{"compound": "CaPtIn5", "space_group": "P4/mmm, #123", "method": "PET-OMat-S (machine-learned potential)", "bulk modulus B [GPa]": 55}
{"compound": "B2 IrAl", "space_group": "Pm-3m", "system": "+0.75% biaxial strain in the (110) plane", "method": "r2SCAN", "V/N [Å³/atom]": 13.5}
{"compound": "CsRbGeCl4", "space_group": "I4mm", "method": "PBEsol", "lowest q = 0 optical phonon frequency ν_opt (minus sign if imaginary) [1/cm]": 30.02}
{"compound": "Na2ZrBr6", "space_group": "Fm-3m, #225", "method": "PET-OMat-S (machine-learned potential)", "remark": "without LO-TO splitting", "highest Γ-point phonon frequency [1/cm]": 221}
{"compound": "tellurium trioxide", "space_group": "P6_322, #182", "method": "PBEsol", "remark": "doubtful: two programs disagree under PBEsol", "E_f [eV atom⁻¹]": -0.88, "observed": "TeO3 (R-3c): formation enthalpy -352 kJ/mol"}
{"compound": "Y2InSi", "space_group": "Amm2", "method": "HSE06", "remark": "doubtful", "average v_F [10⁵ m/s]": 4.143}
{"compound": "Sn2AlNbO6", "space_group": "Pmm2", "method": "HSE12", "computed band gap E_g [eV]": 2.39}
{"compound": "Rb2CsIrO6", "space_group": "Fm-3m, #225", "method": "PBEsol", "lowest q = 0 optical phonon frequency ν_opt (minus sign if imaginary) [1/cm]": -103.9}
{"compound": "HfSH2", "space_group": "R3m, #160", "system": "at the lattice parameters of HfSeH2", "method": "PET-OMAD-S (machine-learned potential)", "remark": "without LO-TO splitting", "highest Γ-point phonon frequency [1/cm]": 1375}
{"compound": "CaYPd6Au4", "space_group": "Immm, #71", "method": "r2SCAN", "V/N [Å³/atom]": 18.8}
{"compound": "NaBiSn2O6", "space_group": "R3, #146", "method": "SevenNet-0 (machine-learned potential)", "E_f [eV atom⁻¹]": -1.58}
{"compound": "LuAlBr6", "space_group": "C2, #5", "method": "rVV10", "remark": "doubtful", "m_h* (harmonic average over directions) [m0]": 1.277}